[RPBE] diffusion of the pair of substitutional Ti and a vacancy on Al sites along the Σ5 (310)[001] symmetric tilt grain boundary in L12 Al3Sc (remark: not checked against measurements; not relaxed in its magnetic state): E_seg relative to the same defect in bulk Al₃Sc (negative = bound) = -2.13 eV